Simulation summary

the MoF2⁻ + F dissociation channel of electron attachment to an isolated MoF3 molecule was studied in ωB97M-V//ωB97X-D3(BJ) (remark: not checked against measurements; a ground state's spin is unsure), where its thermochemical threshold Eth(0 K) equals 4.16 eV.

An O atom (bonded to 3 In and 1 Zn; 3.99 Å from the defect) at interstitial H (charge -1; as a hydroxyl; nearest metals Ga at 2.4 Å, Zn at 2.5 Å, Zn at 2.5 Å, Zn at 2.9 Å and Ga at 3.1 Å) in low-density amorphous InGaZnO4 (5.53 g/cm³) was studied in LAK on r2SCAN geometries (remark: such values missed their lab check; a learned potential made the glass; it may ionize in a larger cell; metals trap two of the electrons, and in HSE06 such forms are almost never as stable as charge +1; includes a lasting rearrangement of the glass), where its ¹⁷O quadrupolar coupling constant C_Q equals 2.08 MHz.